Computed values

PdNiGe2 (P4mm) was studied in r2SCAN, where its density of states at the Fermi level equals 0.275 states/eV per atom and its average electron speed at the Fermi level equals 7.083 10⁵ m/s.
Sn2PbZrO6 (Fm-3m) was studied in r2SCAN, where its hole effective mass mh* harmonically averaged over directions equals 0.501 m_e.
Within PBEsol, Sr2BN2Br (R-3m) (-2% biaxial strain parallel to (0001)) is found to have a strain-induced change in total energy of 5.376 meV atom⁻¹ and an average in-plane stress (tensile positive) of -1.997 GPa.
A freestanding sheet of ordered GeSe0.25S1.75 was studied in PBEsol, where its hole effective mass mh* harmonically averaged over directions equals 0.346 m_e.
AgAl3 (C2/m) (+1.6% biaxial strain parallel to (001)) was studied in SevenNet-l3i5 (machine-learned potential), where its strain-induced change in total energy equals 1.353 meV atom⁻¹ and its average in-plane stress (tensile positive) equals 0.793 GPa.
14H-silicon carbide (uniaxial [1-100] strain of +0.8%) was studied in PBEsol, where its strain-induced change in total energy equals 0.932 meV atom⁻¹ and its uniaxial stress (+ tensile, − compressive) equals 3.669 GPa.
B2 W0.5Mo0.5 was studied in LDA, where its formation energy equals -0.02 eV atom⁻¹.
As measured, unstrained AlSb (F-43m) has a = 6.14 Å (300 K) and a density of 4.26 g/cm³ (300 K). Within PBE, AlSb (F-43m) (-2% uniaxial strain along [111]) is found to have a cell length a of 6.209 Å, a D_calc of 4.130 g/cm^3, a mean nearest-neighbour (NN) spacing of 2.671 Å, a shortest bond length from Sb to its first coordination sphere of 2.671 Å, a distance from Sb to its farthest first-shell neighbor of 2.694 Å and a mean lateral strain ε_lat of 0.428 %.
Cu2HfVO4 (P4/mmm) was studied in PBEsol, where its electronic DOS in a window of about ±0.2 eV centered on the Fermi energy equals 0.345 states/eV per atom, its spin polarization near the Fermi level equals 35.63 % and its maximum site-projected spin moment equals 2.086 μ_B.
Within Stillinger-Weber (force field), CdZn3Te4 (P3m1) (+1% uniaxial strain along [0001]) is found to have a volume of 29.8 Å3/atom.
Ge2SbGaTe5 (P3m1) was studied in r2SCAN, where its electronic DOS in a window of about ±0.2 eV centered on the Fermi energy equals 0.249 states/eV per atom.
antiperovskite Co3SnC was studied in PBE, where its electronic DOS in a window of about ±0.2 eV centered on the Fermi energy equals 0.760 states/eV per atom, its spin polarization near the Fermi level equals -24.15 % and its maximum site-projected spin moment equals 0.620 μ_B.